Simulation summary

RPBE + a Boltzmann size-effect model predicts that purple plague (gold dialuminide) (grain-boundary-free, perfectly rough surfaces (p = 0), orientationally averaged) (remark: not checked against measurements; its bulk resistivity comes from a calculation that missed its lab check) has a line resistivity at 295 K (5 nm CD, aspect ratio 1) of 26.6 uOhm cm, a line resistivity at 295 K (10 nm CD, aspect ratio 1) of 16.5 uOhm cm, a line resistivity at 295 K (20 nm CD, aspect ratio 1) of 11.4 uOhm cm and a line resistivity at 295 K (50 nm CD, aspect ratio 1) of 8.27 uOhm cm. r2SCAN + a Boltzmann size-effect model predicts that rhodium monotelluride (space group P6_3/mmc, hexagonal) (J ⟂ [-12-10] within the (10-11) surface plane, single crystal, Fuchs-Sondheimer-type diffuse surfaces with p = 0) (remark: not checked against measurements; its bulk resistivity comes from a calculation that missed its lab check) has a line resistivity at 295 K (5 nm CD, aspect ratio 1) of 39.1 uOhm cm, a line resistivity at 295 K (10 nm CD, aspect ratio 1) of 30.3 uOhm cm and a line resistivity at 295 K (20 nm CD, aspect ratio 1) of 26.1 uOhm cm. r2SCAN + a Boltzmann size-effect model gives LaPt (space group Cmcm, orthorhombic) (J ⟂ [001] within the (110) surface plane, single crystal, Fuchs-Sondheimer-type diffuse surfaces with p = 0) (remark: not checked against measurements; its bulk resistivity comes from a calculation that missed its lab check) a line resistivity at 295 K (5 nm CD, aspect ratio 1) of 58.7 uOhm cm, a line resistivity at 295 K (10 nm CD, aspect ratio 1) of 40.8 uOhm cm and a line resistivity at 295 K (20 nm CD, aspect ratio 1) of 32.1 uOhm cm. r2SCAN + a Boltzmann size-effect model gives CsCl-type CuBe (J ⟂ [001] within the (110) surface plane, single crystal, Fuchs-Sondheimer-type diffuse surfaces with p = 0) (remark: not checked against measurements; its bulk resistivity comes from a calculation that missed its lab check) a line resistivity at 295 K (5 nm CD, aspect ratio 1) of 17.7 uOhm cm, a line resistivity at 295 K (10 nm CD, aspect ratio 1) of 10.6 uOhm cm and a line resistivity at 295 K (20 nm CD, aspect ratio 1) of 7.03 uOhm cm.